Simulation summary

When RbMgCrCl$_{6}$ (P312, trigonal) (at the lattice parameters of RbMgCrBr$_{6}$) is calculated with HLE16, the magnetic moment is 0.33 μ_B/atom.
We ran GGA-PBEsol on Co$_{2}$Au$_{3}$In$_{2}$Bi (Pmm2, orthorhombic) (at p = 4 GPa) and found that its magnetic moment is 0.35 μ_B/atom.
When Ni$_{9}$ZnIn$_{2}$ (P4/mmm, tetragonal) is calculated with r²SCAN, the magnetic moment is 0.27 μ_B/atom.
When Y2CoNi3Si4 (P-4m2) (+1.5% biaxial strain in the (100) plane) is calculated with GGA-PBEsol, the magnetic moment is 0.05 μ_B/atom.